formula & system & theory & remark & result \\
\hline
SiH2I2 adsorbed on Si-terminated C54-TiSi2(111) precovered with 3.9 (Cp) per nm² & surface cell area 1.82 nm² & RPBE//rev-vdW-DF2 & the same calculation in rev-vdW-DF2 missed its lab check on clean surfaces; an adsorbed state may be short-lived; it may split as it lands; the layer has a lower arrangement that the search missed & adsorption energy, with more negative values meaning stronger binding 0.27 eV \\
OH adsorbed at the bare (110) facet of RuO2 & non-dissociative adsorption, θ = 0.85 nm⁻² & r2SCAN+rVV10 & this method missed its lab check; the slab's magnetism is unchecked; the slab's magnetism is probably much exaggerated & E_ad (negative values indicate attraction to the surface) -3.06 eV \\
HI on Ir(111) with 2.9 preadsorbed CH2CHCH2 per nm² & surface cell area 1.03 nm² & r2SCAN+rVV10//rev-vdW-DF2 & the same calculation in rev-vdW-DF2 missed its lab check on clean surfaces; an adsorbed state may be short-lived & adsorption energy, with more negative values meaning stronger binding -0.76 eV; shift in adsorption energy vs. the clean surface (positive if weaker) 0.10 eV \\
MeOH adsorbed on fluorinated anatase TiO2(001), with 4.7 terminal F per nm² & non-dissociative adsorption, θ = 0.78 nm⁻² & ωB97M-V//r2SCAN+rVV10 & not checked against measurements; the real surface's reconstruction is left out & E_ad (negative values indicate attraction to the surface) -1.22 eV \\
Al(C2H5)F2 adsorbed on Al-terminated Ni2Al3(10-11) & - & RPBE//rev-vdW-DF2 & the same calculation in rev-vdW-DF2 missed its lab check & adsorption energy, with more negative values meaning stronger binding -1.74 eV; formation energy (reference phases: Al(s), CH4(g), HF(g), H2(g)) -2.68 eV \\
CF2 on GaN(0001) where there are three F to every four outermost Ga atoms & non-dissociative adsorption, θ = 0.95 nm⁻² & r2SCAN+rVV10 in VASP & not checked against measurements; the slab has an unscreened polarization field; a bond of the surface opens & E_ad (negative values indicate attraction to the surface) -2.30 eV \\
Al(CH3)3/NiAl(110) adsorption system (Al/Ni-terminated, 3.2 PF3/nm² preadsorbed) & surface cell area 0.94 nm² & optB88-vdW//rev-vdW-DF2 & the same calculation in rev-vdW-DF2 missed its lab check on clean surfaces; it may split as it lands & adsorption energy, with more negative values meaning stronger binding -0.58 eV; shift in adsorption energy vs. the clean surface (positive if weaker) 0.36 eV \\
SiH4 on Cl-precovered Ru(0001) (5.9 Cl/nm²) & surface cell area 1.02 nm² & r2SCAN+rVV10//rev-vdW-DF2 & the same calculation in rev-vdW-DF2 missed its lab check on clean surfaces; a pose with a barely broken bond is lower; an adsorbed state may be short-lived; only a state on top of the layer, and a chemisorbed one may have been missed; it may split as it lands & adsorption energy, with more negative values meaning stronger binding -0.24 eV \\